Calculated properties

Formula, Space group, System, Method, Volume per atom [Å³ per atom]
Pd6CuAu2Zn3, Cmmm, at 10 GPa, DFT (PBEsol), 13.6
FeInCaF6, P312, -, SevenNet-l3i5 (machine-learned potential), 18.4
VFeSb, F-43m, -1.6% biaxial strain in the (001) plane, DFT (PBEsol), 15.3
AuNi4, C2/m, -, hybrid DFT (HSE06), 13.0